Calculated properties

Compound	System	Theory	Remark	Isotropic ²⁹Si hyperfine coupling a [MHz]	Axial ²⁹Si hyperfine coupling b (A∥ = a + 2b) [MHz]
c-silicon	Pt–C defect pair (Pt(Si)–C(i)), charge -1, spin 1/2, about Cs symmetry, nucleus: Si with 4 Si at 2.33 to 2.37 Å, 3.29 Å from the atom with the most spin, mean of 2 alike	r2SCAN on HSE06 geometries	the isotropic part lacks core polarization	-55.3	-5.22